Calculated properties

Within PBEsol, yttrium copper silicide (YCuSi) (P4/nmm, #129) is found to have a formation energy of -0.7 eV per atom.

Within HSE06, indium scandium nitride (InSc₇N₈) (R-3m, #166) is found to have a computed band gap of 1.2 eV.

Ca6CrSO7 (F-43m) was studied in PBEsol, where its magnetic moment equals 0.1 μB per atom.

BaSr₂RuSb₂O₆ (P3m1, #156) (biaxially strained by +3% in the (0001) plane, cell otherwise fixed) was studied in r2SCAN, where its density of states within about 0.4 eV of the Fermi level equals 0.317 states/eV per atom, its energy relative to the unstrained cell equals 18.25 meV/atom and its mean in-plane stress, positive in tension equals 5.857 GPa.